Simulation summary

- MgRhIr2 (Imm2): r2SCAN meta-GGA Rh-site V_zz 2.74 ×10²¹ V/m², η_Q(Rh) 0.96